formula  case  functional  remark  result
Si  Au–In defect pair (AuSi–InSi), net spin 1 μB at charge +1 and 2 μB at charge 0  DD-r²SCAN  the spin is unsure; from an extrapolated curve; such barriers missed their lab check, and real ones can be far lower  classical h⁺ capture barrier (CCD curve crossing, q_initial = 0) 0.19 eV
a Si dangling bond (backed by two Si and one Ge) near the interface of HfO2/SiO2 on Si0.5Ge0.5(001) strained to Si  0.6 Å into the Si0.5Ge0.5 from interface 4, the lower (001) face of Si0.5Ge0.5 against SiO2, total charge 0, reaction: Si• + H2 → Si-H + H  RPBE  one path at one site in one model; the released atom ends up bonded, not free; the products have a lower arrangement; the same calculation in HSE06 missed its lab check  E_a,rev 0.89 eV; energy of the final state relative to the initial state 0.18 eV
the gas-phase ion-pair formation e⁻ + NEtMe → MeN=CH2⁺ + CH3⁻ + e⁻  parent molecule: ethylmethylaminyl radical  B2GP-PLYP-D3(BJ)//ωB97X-D3(BJ)  not checked against measurements  thermochemical threshold at 0 K 9.99 eV
layered hexagonal (held flat) Al0.83Sc0.17N with Ga on 8.33% of the cation sites  stress-free, one quasi-random Al36Sc8Ga4N48 cell  r²SCAN+rVV10  not checked against measurements  energy relative to the wurtzite phase 171.7 meV per formula unit
the reaction Ru(CH3C(CH)C(CH2)CH3)(CO)3* → Ru(CO)3* + CH3C(CH)C(CH2)CH3* on Ru(10-15)  -  r²SCAN+rVV10//rev-vdW-DF2  the same calculation in rev-vdW-DF2 missed its lab check  activation energy from the adsorbed reactant 0.47 eV
an O vacancy in amorphous In-Zn oxide (In:Zn = 5:1)  174-atom sample no. 2  HISS + transition-state theory with r²SCAN prefactors  a learned potential made the glass; not checked against measurements  log10 D (cm²/s) at 100 °C, q = +2 -14.2; log10 D (cm²/s) at 200 °C, q = +2 -11.7; log10 D (cm²/s) at 300 °C, q = +2 -10.0; log10 D (cm²/s) at 400 °C, q = +2 -8.9
bare (110) face of tungsten  reaction [CHO2]* + Hf(NMe2)4 → NMe2* + [CHO2]Hf(NMe2)3* (Hf(NMe2)4 = tetrakis(dimethylamido)hafnium) at a full inhibitor layer of HCOOH (bound by HCOOH → CHO2* + ½ H2; 7.4 per nm²), 1.48 nm² cell  optB88-vdW//r²SCAN+rVV10  not checked against measurements; from a constrained structure, not a true saddle  TS energy relative to separated reactants 4.01 eV; transition-state energy relative to the adsorbed state 5.30 eV
freestanding GaN thin film with (100) surfaces and 5 cation layers derived from the Fm-3m rocksalt structure  bare  HSE06 on r²SCAN+rVV10 geometries  this method missed its lab check; the k-mesh can miss a band edge  depth of the bulk valence band maximum below the average of the two surface vacuum levels 5.17 eV
wz-AlN with a cation-site B concentration of 8.33%  (0001) film at -1% biaxial strain, one quasi-random Al44B4N48 cell  DFT-PBEsol  not checked against measurements  piezoelectrically stiffened longitudinal sound velocity along the c axis 11.14 km/s
LiF(100)  reaction Li(C2H5)* → Li vacancy + Li(C2H5)(g) at a top Li atom (originally bonded to 5 F), 1.18 nm² cell  r²SCAN+rVV10  not checked against measurements  energy to desorb the etch product 3.17 eV
Al(CH3)2I(a) → Al(CH3)I(a) + CH3(a) on the molybdenum (111) surface  -  rev-vdW-DF2  -  d_TS(Al-C), breaking bond 2.63 Å; imaginary frequency of the transition state (magnitude, rigid slab) 52 1/cm; q_ads(TS), net Bader charge -0.45 e; zero-point energy correction to the forward activation energy -0.03 eV
an isolated pair of neutral Na and Pb atoms  lowest electronic state found, relative to the separate atoms  scalar-relativistic MP2  not checked against measurements; lacks spin-orbit coupling, which matters here  interaction energy ΔE_int at 1.5 Å 15.34 eV; interaction energy ΔE_int at 1.6 Å 10.48 eV; interaction energy ΔE_int at 1.8 Å 4.755 eV; interaction energy ΔE_int at 2 Å 1.810 eV; interaction energy ΔE_int at 2.2 Å 0.245 eV; interaction energy ΔE_int at 2.4 Å -0.572 eV
interstitial O in a stack of monoclinic HfO2(010) sandwiched between Pt(111) electrodes  2.9 Å inside the electrode from interface 1, 9.4×10¹³ per cm²  DFT-r2SCAN  one site in one model  shortest bond length of the O atom, to Pt 1.97 Å; charge state of the O atom by Bader charge partitioning -0.84 e
surface reaction Al(C2H5)3* + TiI4* ⟶ Al(C2H5)3I* + TiI3* on the Al-terminated Al3Ti(110) slab  -  harmonic transition-state theory on r²SCAN+rVV10//rev-vdW-DF2  the same calculation in rev-vdW-DF2 missed its lab check on barriers; may include the slab's own magnetism; only an estimate, as no saddle converged; a reactant or product has no intact minimum  log10 k_b (s⁻¹ per site, unit coverages) at 300 °C 7.5
amorphous In-Zn-O with In:Zn = 1:3  Zn atom (bonded to 4 O; 3.10 Å from the defect) at an O vacancy holding two H (charge 0; as two H on metals; the missing O was bonded to 1 In and 3 Zn; nearest metals Zn at 2.1 Å, Zn at 2.1 Å, Zn at 2.3 Å, In at 2.3 Å and Zn at 3.2 Å)  DFT-r2SCAN  such values missed their lab check; a learned potential made the glass  nuclear quadrupole coupling constant C_Q of ⁶⁷Zn 23.1 MHz; EFG asymmetry parameter η 0.67
low-density amorphous structure of InGaZnO4 at 4.75 grams per cubic centimetre  O atom (bonded to 4 In; 2.72 Å from the defect) at an O vacancy holding one H (charge -1; as H on metal; the missing O was bonded to 3 In; nearest metals In at 2.0 Å, In at 2.6 Å, In at 2.9 Å, Zn at 3.1 Å and In at 3.6 Å)  DFT-r2SCAN  such values missed their lab check; a learned potential made the glass; metals trap two of the electrons, and in HSE06 such forms are almost never as stable as charge +1  nuclear quadrupole coupling constant C_Q of ¹⁷O -2.33 MHz; EFG asymmetry parameter η 0.65
the third transition state in the aqueous cleavage of the Ge-S bond of Ge(OH)3-SGeH3 (a cluster model of sulfur-passivated germanium) by HF with H3O⁺  3 further explicit waters, etchant at 1 mol/L, its parts already together, associative path; at this point: Ge-S breaks  B3LYP-D4/C-PCM  -  r(Ge–S_leaving) 2.958 Å; imaginary-mode frequency ν_i (magnitude) 76 1/cm
Al on Ga's site near the interface of amorphous SiO2 on amorphous InGaZnO4 (model 2)  4.1 Å into the amorphous InGaZnO4 from interface 1  DFT-HSE06  one site in one model; shallow levels aren't counted  thermodynamically stable charge state for all Fermi levels in the gap of amorphous InGaZnO4 0.00 e
single Na atom on freestanding pristine monolayer HfS2 in the 1T phase  -  r²SCAN+rVV10  this method missed its lab check; may not be converged  energy at the penetration transition state, referenced to the free atom 2.86 eV; saddle-point energy for Na permeation through the sheet, relative to bulk Na 4.00 eV
β-Si3N4  substitutional C on the Si site (CSi), charge -2, C relaxed off the site, no free-carrier scattering, 1e20 defects/cm³  r²SCAN + T-matrix and Boltzmann transport  this method missed its lab check on dopants that give free carriers; the defect's scattering is probably a little low; this method makes the pure crystal's conductivity far too high  300 K lattice thermal conductivity k_⊥c 90.4 W m⁻¹ K⁻¹; lattice thermal conductivity along the c axis at room temperature 161 W m⁻¹ K⁻¹
bare NiAl(110)  O atom (bonded to 2 H, and to Al of the surface) of intact adsorbed H2O, coverage 1.08 per nm²  r²SCAN ΔSCF on r²SCAN+rVV10 geometries  its lab check passed, but had no case like this  O 1s core-electron binding energy (CEBE) from E_F on a scale anchored to one measured line 534.22 eV
the gas-phase dissociative ionization e⁻ + Zr(NH2)2(NMe2) → Zr(NH2)(NMe2)⁺ + NH2 + 2 e⁻  -  ωB97M-V//ωB97X-D3(BJ)  not checked against measurements  thermochemical threshold at 0 K 10.15 eV
HCO* dissociation to CH* + O* at the (211) surface of iridium  -  RPBE//rev-vdW-DF2  -  activation energy from the adsorbed reactant 1.37 eV
polar o-HfO2 with 6.25% of the cations replaced by Y and 1.56% of the O sites left vacant as compensation  (001) film at -3% biaxial strain, one quasi-random Hf30Y2O63 cell  DFT-PBEsol  not checked against measurements  lattice parameter a 5.084 Å; b 4.882 Å; lattice constant c 5.179 Å